Calculations on the reaction O-[C3H9Si]* + HfI4 → O-HfI3* + [C3H9Si]I at a full inhibitor layer of (dimethylamino)trimethylsilane (bound by SiMe3(NMe2) + H* → SiC3H9* + C2H7N; 2.5 per nm²) on amorphous HfO2 with 6.7 OH per nm² (1.19 nm² cell, gas at 10 Pa) with transition-state theory on optB88-vdW//r²SCAN+rVV10 (remark: not checked against measurements; one patch of a glass that a learned potential made; with estimated vibrations) yield a log10 of the rate constant of the reaction from the adsorbed state in s⁻¹ (250 °C) of -5.7.

With r²SCAN+rVV10, we obtain for the reaction [C4H6O2]H* + RuO4 → [C4H6O2]ORuO2(OH)* at a full inhibitor layer of butanoic acid (bound by nPrCOOH → C4H7O2* + ½ H2; 5.6 per nm²) on clean TiN(100) surface (supercell area of 1.78 nm²) (remark: not checked against measurements) a reaction energy (from the separated reactants to the adsorbed products) of -1.35 eV.

Calculations on the reaction O-[C3H9Si]* + GaMe3 → O-GaMe2* + [C3H9Si]Me (GaMe3 = trimethylgallium) at a full inhibitor layer of (dimethylamino)trimethylsilane (bound by SiMe3(NMe2) + H* → SiC3H9* + C2H7N; 2.8 per nm²), less one molecule per cell, on a-SiO2 with a surface OH coverage of 4.1 per nm² (supercell area of 1.45 nm²) with rev-vdW-DF2//r²SCAN+rVV10 (remark: not checked against measurements; one patch of a glass that a learned potential made; the slab has a lower form) yield a transition-state energy (relative to the separated reactants) of 1.72 eV and an activation barrier (from the adsorbed state) of 2.20 eV.

With r²SCAN+rVV10, we obtain for dimethylbis(methylcyclopentadienyl)hafnium adsorbed on clean (111) facet of Cu (supercell area of 1.48 nm²) a molecular adsorption energy (negative if bound) of -1.14 eV.

With r²SCAN+rVV10, we obtain for the reaction Mo(CO)6 → Mo(CO)5* + CO* at a full inhibitor layer of aniline (bound by aniline → C6H6N* + ½ H2; 2.7 per nm²) on clean (110) facet of W (supercell area of 1.48 nm²) (remark: not checked against measurements) a reaction energy (from the separated reactants to the adsorbed products) of -2.01 eV.

With rev-vdW-DF2//r²SCAN+rVV10, we obtain for the reaction MoO2(acac)2 → MoO(acac)2* + O* (MoO2(acac)2 = bis(acetylacetonato)dioxomolybdenum) on clean (0001) facet of Ru (supercell area of 1.57 nm²) (remark: r2SCAN+rVV10 missed its lab check on barriers; an unconfirmed saddle) a transition-state energy (relative to the separated reactants) of -3.04 eV.